compound & space group & case & theory & result \\
\hline
TbNaSe$_{2}$ & R-3m & electrons & HSE06 & Seebeck coefficient at 300 K (doping 1e+18 per cm³) -518 μV/K; Seebeck coefficient at 300 K (doping 1e+19 per cm³) -321 μV/K; Seebeck coefficient at 300 K (doping 1e+20 per cm³) -142 μV/K; Seebeck coefficient at 300 K (doping 1e+21 per cm³) -38 μV/K \\
breyite (calcium metasilicate) & P-1 & at 300 kelvin & r2SCAN & median free path (heat carriers) 19 nm; median speed (heat carriers) 3.3 km/s; median lifetime (heat carriers) 4.8 ps \\
orthorhombic antimony(III) sulfide & - & - & r²SCAN+rVV10 & rms displacement at 298 K (Sb, a) 0.121 Å; rms displacement at 298 K (Sb, b) 0.115 Å; rms displacement at 298 K (Sb, c) 0.138 Å; rms displacement at 298 K (S, a) 0.121 Å; rms displacement at 298 K (S, b) 0.108 Å; rms displacement at 298 K (S, c) 0.117 Å \\
lanthanum chromium oxide (LaCrO3) & R-3c & at 300 K & r²SCAN+U & median free path (heat carriers) 3.7 nm; median speed (heat carriers) 2.8 km/s; median lifetime (heat carriers) 1.6 ps \\